Calculated properties

According to DFT (PBEsol), RuTi2 (space group P-3m1) has a formation energy of -0.47 eV per atom.

At the PET-OMat-S (machine-learned potential) level, ordered Sn0.25Ge0.375Si0.375 (space group Cm) shows a longitudinal speed of sound in a polycrystal of 4.970 km/s, a transverse speed of sound in a polycrystal of 2.954 km/s and an elastic Debye temperature of 332.1 K.

At the DFT (PBEsol) level, K2NiF4-type ZrBa2O4 (pressurized to 12 GPa) shows a static dielectric constant of 30.4.

At the DFT (PBEsol) level, GaMg2AsN4 (space group Pmn21) shows a formation energy of -0.56 eV per atom.

At the DFT (PBEsol) level, Ca3SeC3 (space group P-6m2) (-0.75% uniaxial strain along [0001]) shows a lowest optical phonon at the zone centre (negative if imaginary) of 80.20 cm⁻¹.

According to DFT (PBEsol), NaLiH4O2BrI (space group Pm) (at 4 GPa) has a lowest optical phonon at the zone centre (negative if imaginary) of 72.84 cm⁻¹, a mean electronic relative permittivity of 3.236 and a long-wavelength refractive index (mean over directions) of 1.799.

At the MACE-MPA-0 (machine-learned potential) level, TiCd2 (space group P6/mmm) shows a shear modulus (Hill average) of 36.79 GPa, a Young's modulus (Hill average) of 95.42 GPa, an elastic constant C11 of 150.1 GPa, an elastic constant C12 of 68.14 GPa, an elastic constant C13 of 37.69 GPa and an elastic constant C33 of 126.4 GPa.

According to DFT (r2SCAN), GaLu3N (space group Pm-3m) (keeping the Sc3GaN lattice) has a phonon-limited resistivity at 300 K of 19.5 μΩ cm.